{"compound": "cubic perovskite KNiF3", "system": "aluminum dopant on a nickel site (Al_Ni), 1 in 6", "method": "r2SCAN", "substitution energy [eV]": -3.69}
{"compound": "Sr2AuGe3", "space_group": "Fmmm", "system": "silver dopant on a gold site (Ag_Au), 1 in 4", "method": "r²SCAN+SOC", "remark": "doubtful: it includes the strain energy of another functional's geometry", "substitution energy [eV]": 0.79}
{"compound": "Ta4FeCu", "space_group": "P4/mcc", "system": "aluminum dopant on an iron site (Al_Fe), 1 in 4", "method": "MACE-MPA-0 (machine-learned potential)", "substitution energy [eV]": -0.02}
{"compound": "6R-TaSe2", "space_group": "R3m", "system": "Rh substituting for Ta (site 1 of 2), 1 in 8", "method": "r2SCAN", "remark": "doubtful: it includes the strain energy of another functional's geometry", "substitution energy [eV]": 0.98}
{"compound": "Ga4AlP3Sb2", "space_group": "Cm", "system": "Ge substituting for Ga (site 2 of 4), 1 in 12", "method": "HSE06", "remark": "doubtful: it includes the strain energy of another functional's geometry", "substitution energy [eV]": 1.69}
{"compound": "CaHf4S8", "space_group": "R-3m", "system": "Nb substituting for Hf (site 1 of 2), 1 in 8", "method": "PET-OMat-S (machine-learned potential)", "substitution energy [eV]": 1.74}
{"compound": "SrSnGe", "space_group": "P3m1", "system": "Bi substituting for Sn, 1 in 9", "method": "PET-OMat-S (machine-learned potential)", "substitution energy [eV]": 0.52}
{"compound": "ZrTi3Ru2", "space_group": "P4/mmm", "system": "magnesium dopant on a titanium site (Mg_Ti) (13-fold site), 1 in 12", "method": "MS-B86bl", "remark": "doubtful: it includes the strain energy of another functional's geometry", "substitution energy [eV]": 0.88}
{"compound": "In3Al3P5As", "space_group": "P1", "system": "lead dopant on an indium site (Pb_In) (site 2 of 3), 1 in 6", "method": "r2SCAN", "substitution energy [eV]": 1.69}
{"compound": "Ca3SnF2", "space_group": "Cmcm", "system": "sodium dopant on a calcium site (Na_Ca) (4-fold site), 1 in 12", "method": "r²SCAN+D3(BJ)", "substitution energy [eV]": 1.45}
{"compound": "rhombohedral BiFeO3", "space_group": "R3c", "system": "strontium dopant on a bismuth site (Sr_Bi), 1 in 8", "method": "r2SCAN", "substitution energy [eV]": -3.50}
{"compound": "MgPd2Ga", "space_group": "P4/mmm", "system": "cadmium dopant on a gallium site (Cd_Ga), 1 in 8", "method": "HSE06", "substitution energy [eV]": 0.40}
{"compound": "HgZn3Se3Te", "space_group": "P3m1", "system": "S substituting for Te, 1 in 4", "method": "LDA", "remark": "doubtful: it includes the strain energy of another functional's geometry", "substitution energy [eV]": -0.94}
{"compound": "Ga3Al3P5Sb", "space_group": "Cm", "system": "Mg substituting for Al (site 1 of 3), 1 in 9", "method": "r2SCAN", "substitution energy [eV]": 0.66}
{"compound": "Ni3Au3Te8", "space_group": "R-3m", "system": "Fe substituting for Au (4-fold site), 1 in 6", "method": "PET-OMat-S (machine-learned potential)", "substitution energy [eV]": 0.62}
{"compound": "In2HfSiO7", "space_group": "Cm", "system": "Ge substituting for In, 1 in 6", "method": "PBEsol", "substitution energy [eV]": 1.50}